At the PBEsol level, Si: the Si(001) surface with 3 O and 3 H added, structure 06ed01 shows a ΔE vs. initial structure of -0.51 eV.

According to PBEsol, HfO2: the (−111) surface of monoclinic HfO2 with 5 F and 1 H added, and 2 O removed, structure 62f6b6 has a ΔE vs. initial structure of -0.07 eV.

At the PBEsol level, AlN: AlN with 2 O added and 3 N removed, in charge state +2, structure 2c339f shows a ΔE vs. initial structure of -0.31 eV.

According to DFT (r2SCAN), MgO: MgO with 2 B, 1 C and 1 O added, and 2 Mg removed, in charge state +1, structure 1d65e1 has a ΔE vs. initial structure of -0.78 eV.

At the PBEsol level, SiO2: α-quartz with 2 C and 1 N added, and 2 O removed, in charge state +1, structure cce59e shows a ΔE vs. initial structure of -6.37 eV.

According to PBEsol, Ru: the Ru(0001) surface with 1 O and 2 H added, structure bfe197 has a ΔE vs. initial structure of -0.24 eV.

At the PBEsol level, InP: the InP(110) surface with 2 O, 1 Si and 2 H added, structure f26835 shows a ΔE vs. initial structure of -0.54 eV.

At the PBEsol level, WS2: monolayer WS2 with 3 W removed, structure fa4393 shows a ΔE vs. initial structure of 0.30 eV.

At the DFT (r2SCAN) level, GaN: GaN with 1 C, 1 Mg and 1 H added, and 1 Ga and 2 N removed, structure 037d76 shows a ΔE vs. initial structure of -0.59 eV.

According to PBEsol, SiC: 4H-SiC with 1 Al and 3 C added, and 3 Si removed, structure cf08c8 has a ΔE vs. initial structure of -12.46 eV.

At the PBEsol level, Ge: germanium with 1 F and 1 Ge added, in charge state +1, structure 61c61d shows a ΔE vs. initial structure of -0.34 eV.

At the PBEsol level, In2O3: In2O3 with 4 F added and 1 O removed, in charge state −1, structure ec2a48 shows a ΔE vs. initial structure of 0.66 eV.

According to PBEsol, Al2O3: α-Al2O3 with 4 N added and 2 O removed, in charge state −2, structure 378a0f has a ΔE vs. initial structure of -0.71 eV.

At the PBEsol level, MoS2: monolayer MoS2 with 1 Ni and 3 O added, structure 9b63f1 shows a ΔE vs. initial structure of -4.15 eV.

According to PBEsol, TiN: the TiN(001) surface with 1 Hf, 1 N and 2 H added, structure a74be2 has a ΔE vs. initial structure of -0.37 eV.

At the PBEsol level, Cu: the Cu(100) surface with 1 Cu and 2 Si added, structure 2d43f1 shows a ΔE vs. initial structure of -0.98 eV.